Calculated properties

1. hafnium oxide (space group P42/nmc), F_O: DD-RSH-CAM (remark: this charge state isn't settled) r_min(F–Hf), charge state q = +1 2.14 angstrom, distance of the F atom from the lattice site, charge +1 0.16 angstrom, r_min(F–Hf), charge state q = -3 2.15 angstrom, distance of the F atom from the lattice site, charge -3 1.63 angstrom
2. adsorbate-free Ru(0001) against non-crystalline Si3N4 with 4.3 NH2 and 4.3 NH per square nanometre, initial uptake of bis(ethylcyclopentadienyl)ruthenium after the inhibitor benzaldehyde (100 Pa; a full layer wherever it stays), precursor at 10 Pa: transition-state theory on rev-vdW-DF2//r²SCAN+rVV10 (no better than guessing on published processes) (remark: this method missed its lab check on sticking probabilities; first steps on ideal surfaces, not a film's selectivity; one patch of a glass that a learned potential made; the slab has a lower form; this approach missed its lab check on selectivity; uptake on Ru(0001) is rough; uptake on Si3N4 is rough) log10 of the uptake selectivity for Ru(0001) over Si3N4 (ratio of rates) at 150 °C 6.5, log10 of the uptake selectivity for Ru(0001) over Si3N4 (ratio of rates) at 250 °C 5.2, log10 of the uptake selectivity for Ru(0001) over Si3N4 (ratio of rates) at 350 °C 4.4
3. elementary step HF(ads) + O(ads) → OH(ads) + F(ads) on Mo(110): optB88-vdW//rev-vdW-DF2 (remark: not checked against measurements) reaction energy E_rxn, non-interacting separate adsorbates -0.62 eV
4. dissociation of adsorbed CCHCHCHCHO into adsorbed CCHCHCHCO and H on Rh(211): harmonic transition-state theory on r²SCAN+rVV10//rev-vdW-DF2 (remark: the same calculation in rev-vdW-DF2 missed its lab check on barriers; the slab's lower magnetic state isn't used) log10 of the rate constant of the forward reaction in s⁻¹ at 200 °C 8.4, log10 of the rate constant of the forward reaction in s⁻¹ at 300 °C 9.3, log10 of the rate constant of the forward reaction in s⁻¹ at 400 °C 9.9, log10 of the reverse rate constant in s⁻¹ at 300 °C, per site at unit coverages 5.3
5. wurtzite-structure Al0.67Sc0.33N with 18.8% cation-site occupancy by silicon and 6.25% charge-compensating metal-site vacancies, stress-free, one quasi-random Al20Sc16Si9N48 cell: hybrid DFT (HSE06) static dielectric constant perpendicular to c at fixed strain 9.73, static dielectric constant parallel to c at constant strain, ε∥^S 15.11
6. cubic indium oxide, V_In, charge +1, spin 1, on the In site with 6 O at a mean 2.19 Å, about C1 symmetry, nucleus: O with 1 O at 1.31 Å and 1 In at 2.47 Å, 3.66 Å from the atom with the most spin, mean of 2 alike: PBEsol on HSE06 geometries (remark: a lower, rearranged state exists; the state is in doubt) isotropic hyperfine interaction with the oxygen-17 nucleus -12.0 MHz, anisotropic ¹⁷O hyperfine coupling constant b (A∥ = a + 2b) -37.0 MHz, atomic spin population (Voronoi partitioning) 0.465 electrons
7. 2H-aluminum nitride, (O_N–Mg_Al) defect complex, in its lowest form at each charge: hybrid DFT (HSE06) (remark: not checked against measurements) change in defect formation energy at -1.5% volumetric strain under hydrostatic deformation, charge state 0 61 meV, change in defect formation energy at +1.5% volumetric strain under hydrostatic deformation, charge state 0 -62 meV, strain-induced shift in formation energy under -2% in-plane biaxial strain on (001), charge state q = 0 148 meV, strain-induced shift in formation energy under +2% in-plane biaxial strain on (001), charge state q = 0 -179 meV, strain-induced shift in formation energy for the lowest-energy defect orientation, uniaxial stress along [100], -1% strain, q = 0 22 meV, strain-induced shift in formation energy for the lowest-energy defect orientation, uniaxial stress along [100], +1% strain, q = 0 -34 meV
8. amorphous In-Ga-Zn oxide (In:Ga:Zn = 2:2:1), 12 non-hydroxyl O atoms (those within 4 Å of the defect) at interstitial H (charge +1; as a hydroxyl; nearest metals Ga at 2.4 Å, In at 2.5 Å, Zn at 2.8 Å, Ga at 2.9 Å and In at 3.4 Å): DFT (r2SCAN) (remark: not checked against measurements; a learned potential made the glass; without the cell's charged background, about 0.2 eV higher per unit of positive charge) average initial-state O 1s BE shift vs. the same atoms in the defect-free cell 0.12 eV
9. amorphous ternary oxide containing indium and gallium in a mole ratio of 1 to 5, Ga atom (bonded to 4 O; 3.02 Å from the defect) at interstitial H (charge -1; as a hydroxyl; nearest metals Ga at 2.4 Å, Ga at 2.4 Å, In at 2.5 Å, In at 2.6 Å and Ga at 3.0 Å): LAK on r²SCAN geometries (remark: such values missed their lab check; a learned potential made the glass; metals trap two of the electrons, and in HSE06 such forms are almost never as stable as charge +1) C_Q(⁷¹Ga) 34.6 MHz
10. pristine NiAl (110) facet, I atom (bonded to 2 Ni and Al of the surface) of reacted HI (split into I (on Al and Ni) and H (on Ni)), coverage 1.08 per nm²: RPBE ΔSCF on r²SCAN+rVV10 geometries (remark: its lab check passed, but had no case like this; other products may be lower) I 3d5/2 XPS peak position on a Fermi-referenced binding-energy scale calibrated with one measured line 619.90 eV
11. amorphous SiO2 with 4.1 OH per nm², reaction [C6H5O3P]H* + MoCl5 → [C6H5O3P]MoCl4* + HCl at a full inhibitor layer of phenylphosphonic acid (bound by PhPO3H2 + OH* → PC6H6O3* + H2O; 3.4 per nm²), less one molecule per cell,, 1.45 nm² cell: optB88-vdW//r²SCAN+rVV10 (remark: not checked against measurements; from a constrained structure, not a true saddle; one patch of a glass that a learned potential made; the products lie above the transition state; the slab has a lower form) apparent activation energy relative to the separated reactants -0.56 eV
12. δ′-dititanium nitride, r2SCAN structure: r²SCAN + Boltzmann transport with a constant mean free path (remark: this method missed its lab check; the mean Hall coefficient's sign depends on the scattering that is assumed; the bands' parts of the mean Hall coefficient nearly cancel, so unequal scattering could change even its sign) ordinary Hall coefficient for B ∥ a and ωcτ ≪ 1 at 295 K (RH < 0 for electrons) 1.03 ×10⁻¹⁰ m³/C, weak-field ordinary Hall constant at 295 K for a c-axis field (positive if hole-like) -0.490 ×10⁻¹⁰ m³/C, direction-averaged initial slope dρ_H/dB of the ordinary Hall resistivity at 295 K (negative if electron-like) 0.524 ×10⁻¹⁰ m³/C
13. removal of one fluorine atom from an isolated CrOF3 molecule to leave CrOF2: B2GP-PLYP-D3(BJ)//ωB97X-D3(BJ) (remark: not checked against measurements; spin-contaminated) BDE(0 K) 2.92 eV
14. amorphous InGaZnO4 of low density (4.75 g/cm³), O atom (bonded to 2 Ga and 1 Zn; 3.37 Å from the defect) at an O vacancy holding one H (charge +1; as H on metal; the missing O was bonded to 2 In, 1 Ga and 1 Zn; nearest metals Ga at 2.0 Å, In at 2.0 Å, In at 2.5 Å, Zn at 2.8 Å and Zn at 3.5 Å): DFT (r2SCAN) (remark: such values missed their lab check; a learned potential made the glass; the sign means little, as η is near 1) ¹⁷O NMR quadrupolar coupling parameter C_Q 4.94 MHz, EFG tensor asymmetry 0.92
15. isolated slab with 6 metal-atom layers built from bulk P42/nmc Hf0.5Zr0.5O2 in the (101) orientation, indexed on a 3.6 × 3.6 × 5.2 Å cell, Hf and Zr in alternate planes, 1×2 cell, bare: r²SCAN+rVV10 (remark: this method missed its lab check) relaxation of the metal-layer spacing d_1,2 compared with the bulk crystal (first layer on the side with the higher vacuum energy level) -1.5 %, relaxation of the metal-layer spacing d_2,3 compared with the bulk crystal (first layer on the side with the higher vacuum energy level) -0.2 %, relaxation of the metal-layer spacing d_3,4 compared with the bulk crystal (first layer on the side with the higher vacuum energy level) -0.2 %, relaxation of the metal-layer spacing d_4,5 compared with the bulk crystal (first layer on the side with the higher vacuum energy level) 0.1 %, relaxation of the metal-layer spacing d_5,6 compared with the bulk crystal (first layer on the side with the higher vacuum energy level) -1.4 %
16. F/t-WSi2(112) adlayer system with atomic F on the Si termination, 1.24 nm² cell: r²SCAN+rVV10//rev-vdW-DF2 (remark: not checked against measurements) mean formation energy per adsorbate at 0.8 per nm², against F2(g) -4.75 eV, mean formation energy per adsorbate at 2.4 per nm², against F2(g) -4.69 eV, mean formation energy per adsorbate at 4.8 per nm², against F2(g) -4.60 eV